compound; space group; system; theory; remark; result
cubic PdV6Si; Pm-3; -; MACE-MPA-0 (machine-learned potential); -; bulk modulus 171 GPa
Sc2TaNbO8; P2; -; GGA-PBEsol; -; conduction-band effective mass 2.00 m0
Sn2SeH2; C2/m; -; LDA; without LO-TO splitting; highest Γ-point phonon frequency 1248 cm⁻¹
monoclinic Ni2GeSi; P21/m; biaxially strained by +2% in the (001) plane; GGA-PBEsol; -; V/N 12.7 Å^3/atom
trigonal CdZn2Mg3Se6; P31m; -; GGA-PBEsol; -; "single-crystal elastic constant C13 36.74 GPa; single-crystal elastic constant C33 87.77 GPa; single-crystal elastic constant C44 14.73 GPa; isotropic Poisson ratio (VRH) 0.352; polycrystalline longitudinal sound velocity 4.208 km s⁻¹; polycrystalline transverse sound velocity 2.012 km s⁻¹"
tetragonal PbYPS; P4/mmm; -; LDA; -; calculated E_gap 0.00 eV
GeZrO4; P21/m; +2% uniaxial strain along [010]; GGA-PBE; -; conduction-band effective mass 1.06 m0
Sn2ScTaO6; Fm-3m; at 5 GPa; LAK; -; V/N 13.4 Å^3/atom
cubic RuHfSi; F-43m; -; GGA-PBEsol; -; minimum optical phonon frequency ω_min at the Γ point (imaginary modes negative) 159.0 cm⁻¹
Y2Bi2AsCl; P3m1; on the lattice of Y2Bi2PCl; optB88-vdW; -; DOS near EF (about ±0.4 eV) 0.677 states/eV per atom
monoclinic Ti2SiGe; C2/m; biaxially strained by +2.4% in the (001) plane; GGA-PBE; -; "longest Ti bond length in the first coordination shell 3.165 Å; out-of-plane strain ε⊥ for the (001) orientation -2.271 %"
tetragonal TiNbHf2O8; P-42m; -; r²SCAN; -; net magnetic moment μ 0.08 μB per atom